clean RuAl(110) surface, C atom (bonded to H and 2 C, and to Ru of the surface) of intact adsorbed acetylacetone (enol), coverage = 1.00/nm2 by r2SCAN+rVV10 -> carbon–hydrogen bond length 1.08 Å, smallest bonded C–C distance 1.43 Å, length of the longest carbon–carbon bond 1.45 Å, adsorbate–surface C–Ru bond length 2.16 Å, z − z(top heavy atom of the adsorbate-free surface) 2.2 Å